DFT results

SG4 run on tetragonal IrPtSn4 [P4/mmm], (001) plane strained biaxially by -1.6% finished: lowest optical phonon at the zone centre (negative if imaginary) = 89.81 cm⁻¹
vdW-DF2 run on cubic ordered FrCl0.25Br0.75 [Pm-3m] finished: lowest optical phonon at the zone centre (negative if imaginary) = 18.13 cm⁻¹
GGA-PBEsol run on monoclinic RbC2N2Br [C2/m], (001) plane strained biaxially by -0.75% finished: lowest optical phonon at the zone centre (negative if imaginary) = -94.36 cm⁻¹, mean electronic relative permittivity = 2.281, long-wavelength refractive index (mean over directions) = 1.510
SevenNet-l3i5 (machine-learned potential) run on orthorhombic CsRbPdH4 [Pmmm] finished: lowest optical phonon at the zone centre (negative if imaginary) = 43.34 cm⁻¹
GGA-PBEsol run on tetragonal ordered ZnS0.8Te0.2 [I-4] finished: lowest optical phonon at the zone centre (negative if imaginary) = 80.12 cm⁻¹, mean electronic relative permittivity = 6.778, mean lattice thermal conductivity at 300 K = 16.94 W/(m K), lattice thermal conductivity across the c axis at 300 K = 17.17 W/(m K), lattice thermal conductivity along the c axis at 300 K = 16.47 W/(m K), mean lattice thermal conductivity at 300 K with a single isotope of each element = 18.31 W/(m K)
r²SCAN run on tetragonal SrTiSb [I4/mmm], at the lattice parameters of SrScSb finished: lowest optical phonon at the zone centre (negative if imaginary) = 70.82 cm⁻¹
r²SCAN run on orthorhombic Al4NP2Bi [Pmm2], at the lattice parameters of Ga4NP2Bi finished: lowest optical phonon at the zone centre (negative if imaginary) = 53.19 cm⁻¹
r²SCAN run on tetragonal VMo3Cu4Al4 [I4mm], at a pressure of 8 GPa finished: lowest optical phonon at the zone centre (negative if imaginary) = 16.24 cm⁻¹